Crystal	System	Functional	Mean length of the stretching bonds [Å]
α-cristobalite SiO₂(101) with a single-silanol density of 4.9 nm⁻²	band of the O-H stretch of weakly hydrogen-bonded OH bonded to Si (2 modes per cell) at the reacting site before the step O-H* + SiPh(OMe)3 → O-SiPh(OMe)2* + MeOH, A_cell = 1.6 nm²	rev-vdW-DF2	0.981
otherwise clean Si(001)-2×1	band of the Ge-Cl stretch of Cl bonded to Ge (one mode per cell) at the reacting site before the step H* + Cl* → HCl(g) (at the two atoms of one dimer (Si-H and Ge-Cl)), 2.4 nm² cell	PBEsol	2.191